{"compound": "WRu3Si2", "space_group": "P4/mmm", "method": "rev-vdW-DF2", "density of states N(E) averaged over approximately EF ± 0.4 eV [states/eV per atom]": 0.436}
{"compound": "AuGeP2 (110) surface", "space_group": "I-42d", "system": "9.8 Å film", "method": "r²SCAN", "nearest-neighbor distance averaged over all atoms [Å]": 2.331, "slab thickness d between the centres of the outermost atoms [Å]": 8.231, "shortest interatomic distance [Å]": 2.259}
{"compound": "Hf2TiSSe5", "space_group": "P3m1", "system": "Br_S, 1 in 4", "method": "rev-vdW-DF2", "remark": "doubtful: it includes the strain energy of another functional's geometry", "substitutional energy [eV]": 0.4}
{"compound": "Pt3NiO8", "space_group": "R-3m", "system": "sheet, 2 layers", "method": "PBEsol+DMFT", "largest long-lived d-shell local moment in the paramagnetic state [μ_B]": 0.163, "highest instantaneous on-site magnetic moment of the d electrons [μ_B]": 1.230}
{"compound": "Ca5AuZn4", "space_group": "P4/mmm", "method": "vdW-DF-C09", "density of states N(E) averaged over approximately EF ± 0.4 eV [states/eV per atom]": 0.657, "G_Hill [GPa]": 24.42, "polycrystalline Young's modulus (Hill) [GPa]": 61.89, "elastic stiffness constant C11 [GPa]": 62.18, "elastic stiffness constant C12 [GPa]": 37.40, "elastic stiffness constant C13 [GPa]": 35.53}
{"compound": "Ba2NbN3 (001) surface", "space_group": "C2/c", "system": "19.7 Å film", "method": "HSE", "calculated VBM–CBM gap [eV]": 2.8}
{"compound": "LaLuB4C4", "space_group": "P4/m", "method": "PBEsol+D3(BJ)", "density of states N(E) averaged over approximately EF ± 0.4 eV [states/eV per atom]": 0.182}
{"compound": "alpha-Bi2Te3", "system": "sheet, 2 layers", "method": "HSE", "electron affinity χ [eV]": 4.4, "observed": "Bi2Te3 (R-3m): electron affinity 5.2 eV"}
{"compound": "Sr2Zn2GeSn", "space_group": "P-6m2", "system": "Si_Ge, 1 in 4", "method": "PET-OMat-S (machine-learned potential)", "substitutional energy [eV]": 0.4}
{"compound": "CuAlSe2 (11-20) surface", "space_group": "R3m", "system": "5.9 Å film", "method": "r2SCAN+rVV10", "ionisation energy [eV]": 5.2}
{"compound": "YMnCrSi2", "space_group": "I-4m2", "system": "Cu_Mn, 1 in 5", "method": "MS1", "density of states N(E) averaged over approximately EF ± 0.4 eV [states/eV per atom]": 0.416, "DOS spin polarization near EF [%]": -8.75, "net spin magnetisation per cell [μ_B]": 2.694, "largest local magnetic moment (spin contribution) [μ_B]": 3.330}
{"compound": "Fe2Pd8Au", "space_group": "C2/m", "method": "EAM (force field)", "cell volume per atom [Å³/atom]": 14}
{"compound": "Mg2La3Au3Sn", "space_group": "Amm2", "method": "GGA-PBEsol", "formation energy per atom [eV/atom]": -0.8}
{"compound": "Ti2V8GeSi5", "space_group": "P1", "system": "neutral H_i, 32-atom cell", "method": "r²SCAN", "density of states N(E) averaged over approximately EF ± 0.4 eV [states/eV per atom]": 0.708}
{"compound": "Sr4Au2N", "space_group": "I4/mmm", "system": "neutral N vacancy, 35-atom cell", "method": "HSE", "density of states N(E) averaged over approximately EF ± 0.4 eV [states/eV per atom]": 0.380}
{"compound": "Y2Si3Ge3", "space_group": "C2/m", "method": "HSE", "cell volume per atom [Å³/atom]": 20}
{"compound": "Sc3RhCu2 (10-10) surface", "space_group": "P-3m1", "system": "11.8 Å film", "method": "SevenNet-l3i5 (machine-learned potential)", "surface formation energy [J m-2]": 1.1}
{"compound": "MgNiO3", "space_group": "R-3", "system": "neutral V_O, 40-atom cell, from the pure elements", "method": "DFT-LDA", "remark": "doubtful: it includes the strain energy of another functional's geometry", "defect formation energy [eV]": 3.0}
{"compound": "MgGeP2", "space_group": "I-42d", "method": "DFT-LDA", "calculated largest gap near EF [eV]": 1.325, "calculated HOMO-LUMO gap [eV]": 1.325, "observed": "MgGeP2 (sphalerite, F-43m): band gap 2.0 eV"}
{"compound": "Hf2TaS3Se3", "space_group": "P3m1", "method": "r²SCAN", "density of states N(E) averaged over approximately EF ± 0.4 eV [states/eV per atom]": 0.255}
{"compound": "WPO5", "space_group": "C2/c", "system": "S_O (site 1 of 3), 1 in 20", "method": "r²SCAN", "substitutional energy [eV]": 3.1}
{"compound": "PtSeTe (001) surface", "space_group": "P21/m", "system": "13.6 Å film", "method": "HSE", "remark": "doubtful", "density of states N(E) averaged over approximately EF ± 0.2 eV [states/eV per atom]": 0.239}
{"compound": "Ti2Mo5", "space_group": "R-3m", "system": "(0001) surface, 12.7 Å film", "method": "EAM (force field)", "surface formation energy [J m-2]": 2.5}
{"compound": "Hf2ZrIr9", "space_group": "P4/mmm", "method": "PET-OMat-S (machine-learned potential)", "elastic stiffness constant C44 [GPa]": 200.7, "isotropic Poisson ratio (VRH)": 0.256}